harmonic transition-state theory on RPBE//rev-vdW-DF2 run on reaction Al(Me-amd)(CH3)2* → Al(Me-amd)(CH3)* + CH3* on Ru(0001), Me-amd: N,N'-dimethylacetamidinate finished: log10 of the reverse rate coefficient in s⁻¹ per surface site at 300 °C, for unit coverages of the reacting species = 6.4, log10 γ at 300 °C, γ = reaction probability per gas-surface collision = -9.7
harmonic transition-state theory on r2SCAN+rVV10//rev-vdW-DF2 run on the reaction HCO* → CH* + O* on Rh(111) precovered with 4.0 CHC per nm², 1.01 nm² cell (remark: the same calculation in rev-vdW-DF2 missed its lab check on clean surfaces' barriers; the surface itself rearranges; counts from the reactant's rearranged layer; the slab's lower magnetic state isn't used) finished: log10 of the reverse rate coefficient in s⁻¹ per surface site at 300 °C, for unit coverages of the reacting species = -3.4
harmonic transition-state theory on RPBE//rev-vdW-DF2 run on reaction HCl* → Cl* + H* on Si-terminated tetragonal MoSi2(112) precovered with 4.8 Cl per nm², A = 1.24 nm² (remark: the surface itself rearranges; the layer rearranges into a higher form than its reference, and a lower one may exist) finished: log10 of the reverse rate coefficient in s⁻¹ per surface site at 300 °C, for unit coverages of the reacting species = 1.3, decadic logarithm of the reactive sticking coefficient at 300 °C in the absence of blocking by the layer = -11.2
harmonic transition-state theory on rev-vdW-DF2 run on the reaction Mo((CH3)3CN)2(N(CH3)2)* → Mo((CH3)3CN)(N(CH3)2)* + (CH3)3CN* on Mo(321) (remark: this method missed its lab check on barriers; a ligand is bound by another atom than usual) finished: log10 of the reverse rate coefficient in s⁻¹ per surface site at 300 °C, for unit coverages of the reacting species = 0.2
harmonic transition-state theory on rev-vdW-DF2 run on reaction of adsorbed MoO(NH)Cl3 with adsorbed H to produce adsorbed MoO(NH)Cl2 and HCl on the Mo/N-terminated (001) surface of β-Mo2N (remark: this method missed its lab check on barriers; a lower minimum than the products' lies just after the saddle; a much lower path may exist; only an estimate, as no saddle converged) finished: log10 of the reverse rate coefficient in s⁻¹ per surface site at 300 °C, for unit coverages of the reacting species = 5.9
harmonic transition-state theory on r2SCAN+rVV10//rev-vdW-DF2 run on the reaction Al(CH3CH(CH2)CH3)2* + CuCl* → Al(CH3CH(CH2)CH3)2Cl* + Cu* on Al-terminated θ-CuAl2(001) (remark: the same calculation in rev-vdW-DF2 missed its lab check on barriers; the surface itself rearranges; the saddle has no imaginary mode on a rigid slab) finished: log10 of the reverse rate coefficient in s⁻¹ per surface site at 300 °C, for unit coverages of the reacting species = 5.2
harmonic transition-state theory on rev-vdW-DF2 run on Si3H8* → SiH3SiHSiH3* + H* on Co/Si-terminated CoSi(100) (remark: this method missed its lab check on barriers; it probably has a faster way to split; no saddle was found on the path) finished: log10 of the reverse rate coefficient in s⁻¹ per surface site at 300 °C, for unit coverages of the reacting species = 7.6, log10 γ at 300 °C, γ = reaction probability per gas-surface collision = 0.0
harmonic transition-state theory on rev-vdW-DF2 run on HCHO* → CH2* + O* on C49 TiSi2(021) (Si-terminated, a < c < b setting) (remark: this method missed its lab check on barriers) finished: log10 of the reverse rate coefficient in s⁻¹ per surface site at 300 °C, for unit coverages of the reacting species = -2.3, log10 γ at 300 °C, γ = reaction probability per gas-surface collision = 0.0